Pt₂RbCs₃Cl₁₂ [#115], under +6.75% shear between [001] and [100] by PBE → strain energy per atom 2.488 meV/atom, shearing stress (τ) 0.365 GPa
AlIn₄P₂Sb₃ [#160], +0.75% (0001) biaxial strain by PBEsol → strain along the (0001) plane normal -0.458 %